Compound & System & Functional & Remark & Result \\
\hline
amorphous InGaZnO4 with 6.9 OH per nm² & reaction [C4H9S]* + MoO2Cl2 → Cl* + [C4H9S]MoO2Cl at a full inhibitor layer of butanethiol (bound by BuSH + OH* → C4H9S* + H2O; 5.2 per nm²), 1.16 nm² cell, gas at 10 Pa & transition-state theory on HSE06-D3(BJ)//r²SCAN+rVV10 & not checked against measurements; from a constrained structure, not a true saddle; one patch of a glass that a learned potential made; the slab has a lower form; the top may be a constrained point on the way into the layer; with estimated vibrations & log10 of net reaction events per site per second at 250 °C, disregarding competing reactions 0.2; log10 of net reaction events per site per second at 400 °C, disregarding competing reactions 0.1; log10 of net reaction events per site per second at 550 °C, disregarding competing reactions 0.0 \\
amorphous In-Ga-Zn oxide (In:Ga:Zn = 3:1:1) & O atom (of a hydroxyl; neighbours In at 2.28 Å (which has 6 O), In at 2.30 Å (6 O), In at 2.31 Å (6 O); H at 0.977 Å; 0.98 Å from the defect) at interstitial H (charge +1; as a hydroxyl; nearest metals In at 2.6 Å, Zn at 2.7 Å, In at 2.7 Å, Ga at 2.7 Å and In at 2.8 Å) & LAK on r²SCAN geometries & such values missed their lab check; a learned potential made the glass & electric quadrupole coupling constant C_Q of the O-17 nucleus -6.61 MHz; ηQ 0.19 \\
gas-phase dissociation iPrOH → CH3CH(CH2)OH + H & parent molecule: isopropanol & B2GP-PLYP-D3(BJ)//ωB97X-D3(BJ) & not checked against measurements & energy required to break the bond at T = 0 K 4.25 eV \\
alpha-quartz SiO2 & nearest-neighbor v_Si–v_O pair, spin magnetic moments of 0 and 1 μB in charge states 0 and -1, respectively, metastable in charge state -1 & DD-r²SCAN & a lower electronic state was found; one vibration describes it poorly; such values missed their lab check & Huang–Rhys factor in charge state 0, starting from the geometry of charge state -1 100; 1D effective phonon energy ħΩ, charge 0, 0/-1 CCD 41 meV; Huang–Rhys factor in charge state -1, starting from the geometry of charge state 0 330; 1D effective phonon energy ħΩ, charge -1, 0/-1 CCD 14 meV \\